Simulation summary

Task: estimate the DFT-PBEsol result for trigonal Se [P3₂21].
Answer: length of lattice vector a 4.039 Å and lattice constant c 5.125 Å
Experimentally, it has a = 4.36, c = 4.95 Å (gray (hexagonal)).